First-principles data

crystal	space group	case	functional	remark	result
pseudomorphic Si0.5Ge0.5 on Si(001)	-	Si vacancy (charge -2; 0.7 Å into the Si0.5Ge0.5 from the interface; nearest its centre are Si at 1.7 Å, Ge at 2.0 Å and Si at 2.0 Å) in a stack	PBEsol on HSE06 geometries	atoms' shifts narrowly missed their lab check; one small model of the interface	Si 2p ΔBE due to the defect (initial state, single atom, r = 1.7 Å from the defect centre) 0.23 eV; Ge 2p ΔBE due to the defect (initial state, single atom, r = 2.0 Å from the defect centre) -0.79 eV; Si 2p ΔBE due to the defect (initial state, single atom, r = 2.0 Å from the defect centre) -0.14 eV; Ge 2p ΔBE due to the defect (initial state, single atom, r = 2.1 Å from the defect centre) -1.04 eV; initial-state ΔBE(Ge 2p) due to the defect (single atom, lower ΔBE of 2 site types 3.5 Å from defect center) -0.41 eV; initial-state Ge 2p core-level shift (CLS) in binding energy due to the defect for a single atom at 3.5 Å from its centre (higher in value of 2 inequivalent sites there) -0.29 eV
first intermediate (INT1) of the GeH2(OH)-SiH3 + NH2O⁻ reaction in water (Ge–Si bond cleavage, cluster model of SiGe)	-	3 further explicit waters, etchant at 1 mol/L, associative path; at this point: adduct	ωB97M-V/SMD//B3LYP-D4	-	Ge(central)–Si(leaving) Wiberg index 0.96; IAO net charge q(Ge) of the central atom 0.66 e; charge of the departing Si atom in the intrinsic atomic orbital basis 0.38 e
β-Si3N4(10-10) (4.5 NH2/nm², 4.5 NH/nm²) after Br substitution of 3.0 NH2/nm²	-	reaction NH2(surface) + 1/2 Br2(g) → Br(surface) + 1/2 N2(g) + H2(g), surface unit cell of 1.32 nm²	r²SCAN+rVV10	not checked against measurements	average reaction energy from zero to this coverage 0.41 eV
Na and Ga co-doped wurtzite ZnO (8.33% and 8.33% of cation sites, respectively)	-	stress-free, single Zn40Na4Ga4O48 special quasirandom structure, lowest-barrier path found without constraints for polarization reversal in 48 formula units	HSE06 on r²SCAN+rVV10 geometries	-	calculated band-gap energy (at the transition state) 2.34 eV
wurtzite AlN	#186	B-C pair (B_Al–C_N), charge +2, Cs symmetry, local vibrational mode: the highest of 2, shared by the defect's B and C	r2SCAN	-	isotopic shift Δν in the harmonic approximation (¹⁰B relative to ¹¹B at the B atom of the defect) 34.9 cm-1; ¹²C→¹³C isotope shift of the harmonic frequency for the defect's C atom -15.7 cm-1
P at an Zr site in a-Ni50Zr50	-	averaged over sites	PBEsol on r²SCAN geometries	not checked against measurements; a learned potential made the glass; only 2 sites gave a value	E_sub (vs. bulk P and bulk Zr) -1.28 eV
cubic GaAs	-	Na-for-Ga substitution (Na_Ga), defect charge -1, electron spin 1/2, point symmetry close to C_3v	PBEsol on HSE06 geometries	-	total spin population on the As atoms 0.84 electrons; total spin population on the Ga atoms 0.11 electrons; total spin population on the Na atoms 0.05 electrons
Ir	#225	brittle cleavage along a (111) sheet of Fe solutes occupying Ir lattice sites, 3.91 Fe atoms/nm² (1 per 4 primitive surface cells), charge-neutral supercell, cleaved between atomic layers 2.22 Å apart, Fe on the relaxed cleavage surface	r2SCAN	-	E_vac − EF (of the face with Fe) 5.37 eV
Er-doped tetragonal (P42/nmc) ZrO2 with Er on 6.25% of cation sites and compensating vacancies on 1.56% of O sites	-	in-plane cell vectors of the polar phase's (001) plane scaled by 0% biaxial strain, own orientation of lowest energy, one special quasi-random Zr30Er2O63 cell	LDA	the same calculation in r2SCAN+rVV10 missed its lab check	energy relative to the polar orthorhombic Pca2_1 film -3.6 meV per formula unit
β-Ga2O3	C2/m	In on Ga's site next to S on O's site, charge +1, spin 1/2, on the O site with 3 Ga at a mean 1.91 Å and the Ga site with 6 O at a mean 2.00 Å, about C1 symmetry, nucleus: Ga with 6 O at 1.92 to 2.06 Å, 3.17 Å from the atom with the most spin	r²SCAN on HSE06 geometries	this charge is never the stable one; the isotropic part lacks core polarization; in a test radical the isotropic part was over 25% off the all-electron value	Fermi contact term for ⁶⁹Ga -28.5 MHz; ⁶⁹Ga anisotropic hyperfine parameter b (A∥ = a + 2b) -0.58 MHz
amorphous Si2N2O with surface concentrations [NH2] = 1.7 nm⁻², [OH] = 3.4 nm⁻² and [NH] = 3.4 nm⁻²	-	etch step (*NH)2(*O)Si(OH) + HF(g) + NH3(g) → (*NH)2SiF(OH) + *OH + NH3(g) (HF breaking the Si-O back bond, with NH3 as the proton's relay), 1.18 nm² slab cell, reaction at the Si with starting bonds of 1.62 and 1.66 Å to O and 1.70 and 1.73 Å to N, of which the 1.66 Å one is cleaved	transition-state theory on r²SCAN+rVV10	this method missed its lab check on barriers; a higher saddle may lie on the way; a proton is already shared or passed in the adsorbed state; its edge-sharing tetrahedra may be unusually reactive; one patch of a glass that a learned potential made; one site of one small amorphous model; the surface is metastable, as it has a lower form	log base 10 of the per-second reaction rate constant of the adsorbed species at 25 °C -11.7; log base 10 of the per-second reaction rate constant of the adsorbed species at 250 °C -1.3; log base 10 of the per-second reaction rate constant of the adsorbed species at 600 °C 4.3
HfZrO4	#7	Ti-H pair (Ti_Hf–H_i), polar orthorhombic phase, Hf and Zr in alternate (001) planes, charge 0, spin 1/2, about C1 symmetry, nucleus: Ti with 7 O at 2.08 to 2.36 Å and 1 H at 2.30 Å, part of the defect and with the most spin	HSE06	transition-metal guests' couplings missed their lab check; the orbital term is left out, and may be large	dipolar hyperfine constant T for ⁴⁷Ti (A∥ = a_iso + 2T) 17.7 MHz
gaseous SiCl3(hfac)	-	name: trichloro(hexafluoroacetylacetonato)silane	B2GP-PLYP-D3(BJ)//ωB97X-D3(BJ)	not checked against measurements	first vertical ionization energy 10.94 eV; adiabatic IP 10.11 eV; VEA 1.30 eV; EA_ad 2.72 eV; vertical detachment energy of the anion 3.61 eV
adsorbate-free monoclinic HfO2(-111)	-	one impact of a neutral 25 eV O atom, 0 K slab, normal-incidence trajectory whose line lies 0.80 Å from O 1.2 Å under the top and 1.59 Å from Hf 1.2 Å under the top	r2SCAN	not checked against measurements; one trajectory, not a mean	lasting energy change of the relaxed slab holding the O and whatever left it, at rest, relative to the untouched slab and the free projectile -1.86 eV
lone Pd atom adsorbed on H-covered Si(100)-2×1 (two H per dimer, one on each Si atom)	-	-	r²SCAN+rVV10	this method missed its lab check on metal adatoms; one such structure, met by chance	adsorption energy relative to the gas-phase atom after incorporation into or restructuring of the surface -4.065 eV
amorphous ternary oxide containing gallium and zinc in a mole ratio of 2 to 1	-	O atom (bonded to 2 Ga and 1 Zn; 2.70 Å from the defect) at interstitial H (charge -1; as H on metal; nearest metals Zn at 1.7 Å, Ga at 1.7 Å, Ga at 2.8 Å, Ga at 3.0 Å and Ga at 3.4 Å)	LAK on r²SCAN geometries	such values missed their lab check; a learned potential made the glass; usually not the lowest form at this charge	¹⁷O quadrupolar coupling constant C_Q 4.86 MHz